Calculated properties

Crystal & Case & Functional & Remark & Result \\
\hline
cleavage of hydrogen from surface-bound CH3OH, with CH3O and H both staying adsorbed, on TaSi2(10-12) terminated by silicon & - & rev-vdW-DF2 & the surface itself rearranges & O-H bond length in the transition state (breaking bond) 1.33 angstrom; rigid-slab imaginary frequency at the first-order saddle point, given as a positive number 1135 cm⁻¹; q_Bader(ads) at the TS -0.56 e; zero-point energy correction to the forward activation energy -0.21 eV \\
HCOOH(a) → HCOO(a) + H(a) on the Ir(111) surface with a preadsorbed fluorine density of 11.6 atoms/nm² & lateral cell area: 1.03 nm² & rev-vdW-DF2 & the barrier may be too high, as the path starts above the reactants' lowest state & O-H bond length in the transition state (breaking bond) 1.29 angstrom; rigid-slab imaginary frequency at the first-order saddle point, given as a positive number 1217 cm⁻¹; q_Bader(ads) at the TS 0.01 e; zero-point energy correction to the forward activation energy -0.20 eV \\
the reaction MoO(OH)Br2* → MoO2Br2* + H* on Mo(321) & - & rev-vdW-DF2 & - & O-H bond length in the transition state (breaking bond) 1.29 angstrom; rigid-slab imaginary frequency at the first-order saddle point, given as a positive number 1393 cm⁻¹; q_Bader(ads) at the TS -2.09 e; zero-point energy correction to the forward activation energy -0.18 eV \\
loss of one H atom from adsorbed COH to the Al/Rh-terminated RhAl(110) surface, leaving CO* and H* & - & rev-vdW-DF2 & - & O-H bond length in the transition state (breaking bond) 1.27 angstrom; rigid-slab imaginary frequency at the first-order saddle point, given as a positive number 1632 cm⁻¹; q_Bader(ads) at the TS -0.32 e; zero-point energy correction to the forward activation energy -0.19 eV \\
hydrogen loss from adsorbed Mo(OH) (Mo(OH)* → MoO* + H*) on the Mo/Si-terminated (110) slab of tetragonal MoSi2 & - & rev-vdW-DF2 & - & O-H bond length in the transition state (breaking bond) 1.33 angstrom; rigid-slab imaginary frequency at the first-order saddle point, given as a positive number 1402 cm⁻¹; q_Bader(ads) at the TS -0.55 e; zero-point energy correction to the forward activation energy -0.15 eV \\
dissociation of adsorbed CH2OH into adsorbed HCHO and H on Si/Ti-terminated C54 TiSi2(131) (a < b < c setting) & - & rev-vdW-DF2 & - & O-H bond length in the transition state (breaking bond) 1.35 angstrom; rigid-slab imaginary frequency at the first-order saddle point, given as a positive number 1089 cm⁻¹; q_Bader(ads) at the TS -1.06 e; zero-point energy correction to the forward activation energy -0.17 eV \\
the reaction H2O* + F* → HF* + OH* on Si-terminated tetragonal WSi2(112) & - & rev-vdW-DF2 & the surface itself rearranges & O-H bond length in the transition state (breaking bond) 1.22 angstrom; d(H–F) at the transition state for the incipient bond 1.16 angstrom; rigid-slab imaginary frequency at the first-order saddle point, given as a positive number 250 cm⁻¹; q_Bader(ads) at the TS -0.88 e; zero-point energy correction to the forward activation energy -0.07 eV \\
dissociation of adsorbed CH3CH(CH3)OH into adsorbed CH3CH(CH3)O and H on Cu(111) & - & rev-vdW-DF2 & - & O-H bond length in the transition state (breaking bond) 1.40 angstrom; rigid-slab imaginary frequency at the first-order saddle point, given as a positive number 1246 cm⁻¹; q_Bader(ads) at the TS -0.39 e; zero-point energy correction to the forward activation energy -0.21 eV \\
dissociation of adsorbed CH2C(CH)OH into adsorbed CH2C(CH)O and H on Ru(0001) & - & rev-vdW-DF2 & - & O-H bond length in the transition state (breaking bond) 1.38 angstrom; rigid-slab imaginary frequency at the first-order saddle point, given as a positive number 1257 cm⁻¹; q_Bader(ads) at the TS -0.72 e; zero-point energy correction to the forward activation energy -0.18 eV \\
Me-amd* + CH3CH2OH* → HMe-amd* + CH3CH2O* on the Ni(111) surface & HMe-amd: N,N'-dimethylacetamidine, Me-amd: N,N'-dimethylacetamidinate & rev-vdW-DF2 & - & O-H bond length in the transition state (breaking bond) 1.22 angstrom; d(N–H) at the transition state for the incipient bond 1.29 angstrom; rigid-slab imaginary frequency at the first-order saddle point, given as a positive number 911 cm⁻¹; q_Bader(ads) at the TS -0.74 e; zero-point energy correction to the forward activation energy -0.14 eV \\
loss of one H atom from adsorbed COOH to the Co/Si-terminated CoSi2(110) surface, leaving CO2* and H* & - & rev-vdW-DF2 & - & O-H bond length in the transition state (breaking bond) 1.38 angstrom; rigid-slab imaginary frequency at the first-order saddle point, given as a positive number 1229 cm⁻¹; q_Bader(ads) at the TS -1.22 e; zero-point energy correction to the forward activation energy -0.20 eV \\
splitting of surface-bound Mo(NH3)(OH) into surface-bound MoO(NH3) and one hydrogen adatom on the (001) face of beta-Mo2N terminated by molybdenum and nitrogen & - & rev-vdW-DF2 & - & O-H bond length in the transition state (breaking bond) 1.34 angstrom; rigid-slab imaginary frequency at the first-order saddle point, given as a positive number 1275 cm⁻¹; q_Bader(ads) at the TS 0.15 e; zero-point energy correction to the forward activation energy -0.14 eV \\
CH3CH2OH* + F* → CH3CH2O* + HF* on W(110) & - & rev-vdW-DF2 & - & O-H bond length in the transition state (breaking bond) 2.40 angstrom; d(H–F) at the transition state for the incipient bond 0.97 angstrom; rigid-slab imaginary frequency at the first-order saddle point, given as a positive number 187 cm⁻¹; q_Bader(ads) at the TS -0.70 e; zero-point energy correction to the forward activation energy -0.09 eV \\
loss of one H atom from adsorbed CH3OH to the Al/Ni-terminated NiAl(110) surface, leaving CH3O* and H* & - & rev-vdW-DF2 & - & O-H bond length in the transition state (breaking bond) 1.41 angstrom; rigid-slab imaginary frequency at the first-order saddle point, given as a positive number 818 cm⁻¹; q_Bader(ads) at the TS -0.57 e; zero-point energy correction to the forward activation energy -0.20 eV \\
loss of one H atom from adsorbed COH to the Al/Ir-terminated IrAl(110) surface, leaving CO* and H* & - & rev-vdW-DF2 & the saddle is mainly another motion than the bond's breaking & O-H bond length in the transition state (breaking bond) 1.00 angstrom; rigid-slab imaginary frequency at the first-order saddle point, given as a positive number 133 cm⁻¹; q_Bader(ads) at the TS -0.09 e; zero-point energy correction to the forward activation energy -0.05 eV \\
loss of one H atom from adsorbed COOH to the N/Ti-terminated TiN(100) surface, leaving CO2* and H* & - & rev-vdW-DF2 & - & O-H bond length in the transition state (breaking bond) 1.21 angstrom; rigid-slab imaginary frequency at the first-order saddle point, given as a positive number 1187 cm⁻¹; q_Bader(ads) at the TS -0.05 e; zero-point energy correction to the forward activation energy -0.09 eV \\
CHOH_ad → HCO_ad + H_ad on RhSi(011) (MnP-type, Si-terminated, axes b < a < c) & - & rev-vdW-DF2 & - & O-H bond length in the transition state (breaking bond) 1.33 angstrom; rigid-slab imaginary frequency at the first-order saddle point, given as a positive number 1053 cm⁻¹; q_Bader(ads) at the TS -0.47 e; zero-point energy correction to the forward activation energy -0.18 eV \\
cleavage of one H atom from adsorbed COH to form CO* and H* on the Sc/Si termination of ScSi(010) (axes chosen so that c < a < b) & - & rev-vdW-DF2 & the program warned about an electronic state & O-H bond length in the transition state (breaking bond) 1.21 angstrom; rigid-slab imaginary frequency at the first-order saddle point, given as a positive number 1327 cm⁻¹; q_Bader(ads) at the TS -1.39 e; zero-point energy correction to the forward activation energy -0.15 eV \\
H2O(a) → OH(a) + H(a) on the Rh(111) surface with a preadsorbed oxygen density of 7.9 atoms/nm² & lateral cell area: 1.01 nm² & rev-vdW-DF2 & the barrier may be too high, as the path starts above the reactants' lowest state; the layer rearranges into a higher form than its reference, and a lower one may exist; the search may have missed a lower arrangement of the layer & O-H bond length in the transition state (breaking bond) 1.61 angstrom; rigid-slab imaginary frequency at the first-order saddle point, given as a positive number 823 cm⁻¹; q_Bader(ads) at the TS -0.24 e; zero-point energy correction to the forward activation energy -0.23 eV \\
the reaction Hacac* → acac* + H* on Ni/Si-terminated NiSi(111) & Hacac: acetylacetone (enol), acac: acetylacetonate & rev-vdW-DF2 & - & O-H bond length in the transition state (breaking bond) 1.34 angstrom; rigid-slab imaginary frequency at the first-order saddle point, given as a positive number 945 cm⁻¹; q_Bader(ads) at the TS -1.68 e; zero-point energy correction to the forward activation energy -0.18 eV \\
the reaction COH* → CO* + H* on Co/Si-terminated CoSi(100) & - & rev-vdW-DF2 & the saddle has no imaginary mode on a rigid slab; the saddle is mainly another motion than the bond's breaking & O-H bond length in the transition state (breaking bond) 1.07 angstrom; q_Bader(ads) at the TS -0.19 e; zero-point energy correction to the forward activation energy -0.11 eV \\
the reaction OH* → H* + O* on Al-terminated θ-CuAl2(001) & - & rev-vdW-DF2 & - & O-H bond length in the transition state (breaking bond) 1.37 angstrom; rigid-slab imaginary frequency at the first-order saddle point, given as a positive number 1464 cm⁻¹; q_Bader(ads) at the TS -1.69 e; zero-point energy correction to the forward activation energy -0.18 eV \\